First-principles data

HfGe₂F₈ (C2/m, no. 12), (2 0 1) facet, top layer Ge, then 2 F and F | r2SCAN+rVV10 | E − E_VBM of occupied surface states 0.14 eV | azimuthally averaged tensile surface stress 0.3 N/m
β-VO(SO4) (Pnma), (011) surface, ending in half a plane of O over S, half a plane of O and 2 O | r2SCAN+U | E − E_VBM of occupied surface states 0.25 eV | azimuthally averaged tensile surface stress 0.7 N/m
CoB₂S₄O₁₆ (P2₁/c, no. 14), (1 0 1̄) facet, top layer O (out of 3 O), then O, S, half a layer of O, O, S, BO, 2 O (out of 3 O) and Co | r2SCAN+U | E − E_VBM of occupied surface states 1.09 eV | azimuthally averaged tensile surface stress 0.1 N/m
NiVO₃ (P1̄, no. 2), (1 0 1̄) facet, top layer O, then 2 O | r2SCAN+U | E − E_VBM of occupied surface states 0.23 eV | azimuthally averaged tensile surface stress 0.9 N/m
C2H6CdO6 (P21/c), (010) surface, ending in HO over O | r2SCAN+rVV10 | E − E_VBM of occupied surface states 0.45 eV | azimuthally averaged tensile surface stress 0.5 N/m
CsMn₂V₂O₇Cl (Pma2, no. 28), (0 1 0) facet, top layer half a layer of Mn₂Cl₂, then Cs | r2SCAN+U | E − E_VBM of occupied surface states 0.48 eV | energy separation of unfilled surface states below the conduction-band bottom 0.30 eV | azimuthally averaged tensile surface stress -0.2 N/m
Ca₄Mg[B₄O₆(OH)₆](CO₃)₂ (C2/m, no. 12), (1 1 0) facet, top layer O, then H | r2SCAN+rVV10 | E − E_VBM of occupied surface states 0.59 eV | energy separation of unfilled surface states below the conduction-band bottom 0.48 eV | azimuthally averaged tensile surface stress 0.5 N/m
cubic yttrium oxide fluoride (F4̄3m, no. 216), (1 1 0) facet, top layer YOF, then YOF | r2SCAN | E − E_VBM of occupied surface states 0.54 eV | energy separation of unfilled surface states below the conduction-band bottom 1.22 eV | azimuthally averaged tensile surface stress 1.2 N/m
ordered Rb₀.₅Li₀.₅F (C2/c, no. 15), (0 1 0) facet, top layer 2 Li, then F | r2SCAN | E − E_VBM of occupied surface states 0.27 eV | azimuthally averaged tensile surface stress 0.2 N/m
BaMnP2O7 (P21/c), (011) surface, ending in Ba over O, Mn and O | r2SCAN+U | E − E_VBM of occupied surface states 0.18 eV | energy separation of unfilled surface states below the conduction-band bottom 0.52 eV | azimuthally averaged tensile surface stress 0.1 N/m
Ta9VO25 (I-4), (100) surface, ending in half a plane of O over TaO2 | r2SCAN | E − E_VBM of occupied surface states 0.36 eV | azimuthally averaged tensile surface stress 2.7 N/m
sodium bis(oxalate)borate (NaBC₄O₈) (Cmcm, no. 63), (0 0 1) facet, top layer O, then O and C | r2SCAN | E − E_VBM of occupied surface states 0.24 eV | azimuthally averaged tensile surface stress 0.2 N/m
TaVO₄ (P2₁/c, no. 14), (1 1 1̄) facet, top layer O, then TaVO₂ | r2SCAN+U | E − E_VBM of occupied surface states 0.42 eV | azimuthally averaged tensile surface stress 0.9 N/m
LiAlSi₂O₆ (C2/c, no. 15), (1 1 1̄) facet, top layer Li, then O | r2SCAN | E − E_VBM of occupied surface states 1.71 eV | azimuthally averaged tensile surface stress -0.4 N/m
ZnScRhO₄ (Imma, no. 74), (0 1 1) facet, top layer half a layer of Sc, then Zn | r2SCAN | E − E_VBM of occupied surface states 0.24 eV | azimuthally averaged tensile surface stress -1.4 N/m
BaAg₂S₂ (P3̄m1, no. 164), (101̄1) facet, top layer Ag, then S | r2SCAN | E − E_VBM of occupied surface states 0.18 eV | azimuthally averaged tensile surface stress 0.2 N/m
LaY₇O₁₂ (C2/c, no. 15), (0 1 1) facet, top layer 3 O, then 6 O | r2SCAN | E − E_VBM of occupied surface states 0.47 eV | energy separation of unfilled surface states below the conduction-band bottom 0.60 eV | azimuthally averaged tensile surface stress 0.8 N/m
BaZnS₂ (Pnma, no. 62), (1 0 1) facet, top layer Ba, then Zn | r2SCAN+rVV10 | E − E_VBM of occupied surface states 0.25 eV | azimuthally averaged tensile surface stress -0.3 N/m
Li₄Ca₂MgSi₂N₆ (C2/m, no. 12), (1 1 1̄) facet, top layer Li, then LiCaN | r2SCAN | E − E_VBM of occupied surface states 0.21 eV | energy separation of unfilled surface states below the conduction-band bottom 1.11 eV | azimuthally averaged tensile surface stress 0.6 N/m
Co₃Cr₄(PO₄)₆ (P1̄, no. 2), (0 1 0) facet, top layer O (out of CrO₃), then CrO₂ (out of CrO₃) and P | r2SCAN+U | E − E_VBM of occupied surface states 0.34 eV | energy separation of unfilled surface states below the conduction-band bottom 0.50 eV | azimuthally averaged tensile surface stress 1.5 N/m
lithium hexatitanate (Li₂Ti₆O₁₃) (C2/m, no. 12), (1 1 0) facet, top layer O, then O and TiO | r2SCAN | E − E_VBM of occupied surface states 0.29 eV | azimuthally averaged tensile surface stress 2.1 N/m
BaGa2O4 (Cmc21), (130) surface, ending in O (out of GaO) over Ga (out of GaO) and Ba | r2SCAN | E − E_VBM of occupied surface states 0.31 eV | energy separation of unfilled surface states below the conduction-band bottom 0.14 eV | azimuthally averaged tensile surface stress 0.1 N/m
gamma-manganous sulfide (P6₃mc, no. 186), (101̄0) facet, top layer MnS, then MnS | r2SCAN | E − E_VBM of occupied surface states 0.22 eV | azimuthally averaged tensile surface stress 0.0 N/m
Ba₂TiS₄ (P2₁/m, no. 11), (0 0 1) facet, top layer Ba, then S | r2SCAN+rVV10 | E − E_VBM of occupied surface states 0.14 eV | azimuthally averaged tensile surface stress 0.3 N/m
Ge (P43212), (100) surface, ending in Ge over Ge, Ge and Ge | r2SCAN | E − E_VBM of occupied surface states 0.17 eV | energy separation of unfilled surface states below the conduction-band bottom 0.23 eV | azimuthally averaged tensile surface stress -0.7 N/m
dilithium tetrafluoroberyllate (Li₂BeF₄) (R3̄, no. 148), (112̄0) facet, top layer half a layer of F, then 2 F and Li₂Be | r2SCAN | E − E_VBM of occupied surface states 0.61 eV | azimuthally averaged tensile surface stress 0.3 N/m
La₂CoFeO₆ (R3̄, no. 148), (101̄4) facet, top layer 2 O, then La₂CoFeO₂ | r2SCAN+U | E − E_VBM of occupied surface states 0.15 eV | azimuthally averaged tensile surface stress 1.3 N/m
Al₄SiO₈ (C2/m, no. 12), (2 0 1̄) facet, top layer O, then Al | r2SCAN | E − E_VBM of occupied surface states 0.99 eV | azimuthally averaged tensile surface stress 1.3 N/m
1:2 ordered perovskite barium calcium niobate, (101̄0) facet, top layer half a layer of BaCaO, then 2 O | r2SCAN | E − E_VBM of occupied surface states 0.13 eV | azimuthally averaged tensile surface stress 0.6 N/m
simmonsite (Na₂LiAlF₆), (0 1 0) facet, top layer F, then F | r2SCAN | E − E_VBM of occupied surface states 1.06 eV | energy separation of unfilled surface states below the conduction-band bottom 0.50 eV | azimuthally averaged tensile surface stress -0.1 N/m
Ba₃Hf₂TiO₉ (P3̄m1, no. 164), (101̄2) facet, top layer half a layer of O, then Ba₃Hf₂TiO₃ | r2SCAN | E − E_VBM of occupied surface states 0.52 eV | azimuthally averaged tensile surface stress -0.1 N/m
holmium tin oxide pyrochlore, (1 1 0) facet, top layer half a layer of O, then half a layer of HoSn, half a layer of O and HoSnO₃ | r2SCAN (remark: 4f levels left out) | E − E_VBM of occupied surface states 0.33 eV | energy separation of unfilled surface states below the conduction-band bottom 0.65 eV | azimuthally averaged tensile surface stress 2.1 N/m